[HSE06 ΔSCF on r2SCAN+rVV10 geometries] AlN(10-10) with 1 ML of OH on Al and 1 ML of H on N (1 ML = one per top-layer atom of that element), F atom (in F5W; bonded to W; one of 5 alike) of the adsorbed product of the step O-H* + WF6 → O-WF5* + HF, coverage 1.08 × 10¹⁴ cm⁻² (remark: its lab check passed, but had no case like this; the surface is metastable, as it has a lower form; the product may have lower forms): E_B(F 1s) (adsorbate-free surface E_vac = 0, calibrated to one experimental line) = 690.96 eV